Simulation summary

Calculations on Ti_4/NiAl(110) (clean surface) (best structure from the search, no reaction with the substrate) with RPBE (remark: the same calculation in r2SCAN+rVV10 missed its lab check) yield a binding energy per atom against isolated adatoms (positive if bound) of 0.45 eV, an energy to detach one atom as an isolated adatom of 0.68 eV, an energy per atom relative to the bulk metal of 0.77 eV, a binding energy per atom against free atoms (positive if bound) of 4.05 eV and an energy to split into adsorbed clusters of 2 and 2 atoms of 1.31 eV.
With rev-vdW-DF2, we obtain for Sn_6/GaAs(110) (clean surface) (best structure from the search, no reaction with the substrate) (remark: the same calculation in r2SCAN+rVV10 missed its lab check; the flat form isn't level) a binding energy per atom against isolated adatoms (positive if bound) of 0.44 eV, an energy to detach one atom as an isolated adatom of 0.63 eV, an energy to split into adsorbed clusters of 4 and 2 atoms of 1.02 eV and an energy to split into adsorbed clusters of 3 and 3 atoms of 1.24 eV.
Calculations on a 2-atom titanium cluster supported on hydroxylated α-Al2O3(0001) bearing 15.3 bridging OH per square nanometre (most stable structure found, including reactions with the surface) with DFT-PBEsol (remark: the same calculation in r2SCAN+rVV10 missed its lab check; includes the adatoms' reaction with the surface's H; it reacts with the surface, and a lower structure may well be missing) yield a binding energy per atom against isolated adatoms (positive if bound) of -1.54 eV.
Calculations on Re_3/MgO(100) (clean surface) (best structure from the search, no reaction with the substrate) with r2SCAN+rVV10 (remark: this method missed its lab check) yield a binding energy per atom against isolated adatoms (positive if bound) of 2.29 eV, an energy to detach one atom as an isolated adatom of 3.51 eV, an energy per atom relative to the bulk metal of 4.52 eV and a binding energy per atom against free atoms (positive if bound) of 3.44 eV.